orthorhombic HgZn3Te4 in Pmn21, #31 / r2SCAN / shear modulus μ 21 GPa / modulus of elasticity 56 GPa
cubic Hf2ZrN4 in Fd-3m, #227 / r2SCAN / calculated E_g 1.1 eV